Simulation summary

AlN(0001), with three F for every four top Al atoms, after replacing 1.0 N per nm² by 3 F each, surface unit cell of 1.00 nm² by HSE06//r2SCAN+rVV10 (remark: a rebuilt layer, which a real surface needn't reach; the polar slab has an unscreened field) → HOMO level of the slab's upper half relative to vacuum -9.49 eV, local LUMO energy in the slab's upper half (vacuum level as zero) -3.77 eV
initially bare wurtzite ZnO(10-10) after replacing 1.5 O per nm² by 2 Br apiece, surface unit cell of 1.34 nm² by r2SCAN+rVV10 (remark: a rebuilt layer, which a real surface needn't reach) → HOMO level of the slab's upper half relative to vacuum -6.14 eV, local LUMO energy in the slab's upper half (vacuum level as zero) -4.65 eV
rearranged form of fluorinated α-Al2O3(1-102), with terminal F and bridging F, after replacing 0.8 O per nm² by 2 F each, surface unit cell of 1.22 nm² by r2SCAN+rVV10 (remark: a rebuilt layer, which a real surface needn't reach) → HOMO level of the slab's upper half relative to vacuum -9.19 eV, local LUMO energy in the slab's upper half (vacuum level as zero) -3.03 eV
initially clean α-MoO3(010) surface after adsorption of 5.4 HBr molecules per nm², surface unit cell of 1.29 nm² by HSE06//r2SCAN+rVV10 (remark: a rebuilt layer, which a real surface needn't reach; the slab may be too thin) → HOMO level of the slab's upper half relative to vacuum -8.19 eV, local LUMO energy in the slab's upper half (vacuum level as zero) -6.14 eV
originally adsorbate-free (111) facet of bixbyite Y2O3 after an uptake of 0.5 HBr per nm², surface unit cell of 1.94 nm² by r2SCAN+rVV10 → HOMO level of the slab's upper half relative to vacuum -5.92 eV, local LUMO energy in the slab's upper half (vacuum level as zero) -2.05 eV
initially bare Si(111), with adatoms and rest atoms (2×2), after adsorbing 2.6 F per nm², 1.53 nm² cell by HSE06//r2SCAN+rVV10 (remark: a rebuilt layer, which a real surface needn't reach; r2SCAN+rVV10 missed its lab check on level shifts) → HOMO level of the slab's upper half relative to vacuum -5.34 eV, local LUMO energy in the slab's upper half (vacuum level as zero) -4.43 eV
initially unpassivated, dimerized diamond (100) in the symmetric (2×1) structure, after adsorbing 7.9 oxygen atoms per nm², surface unit cell of 1.01 nm² by r2SCAN+rVV10 (remark: a rebuilt layer, which a real surface needn't reach; r2SCAN+rVV10's magnetism here may be an artefact; this method missed its lab check on level shifts) → HOMO level of the slab's upper half relative to vacuum -8.24 eV, local LUMO energy in the slab's upper half (vacuum level as zero) -5.82 eV
bare GaAs(110) following hydrogen adsorption, 8.9 × 10¹⁴ cm⁻² H added, surface unit cell of 1.35 nm² by r2SCAN+rVV10 (remark: this method missed its lab check on level shifts) → HOMO level of the slab's upper half relative to vacuum -4.98 eV, local LUMO energy in the slab's upper half (vacuum level as zero) -3.26 eV